## Rh(EtCp)(chd) adsorbed on Rh(211) precovered with 11.2 H per nm², 1.78 nm² cell, chd: 1,3-cyclohexadiene
optB88-vdW//rev-vdW-DF2 results
remark: the same calculation in rev-vdW-DF2 missed its lab check on clean surfaces
Ead (negative = bound): -2.70 eV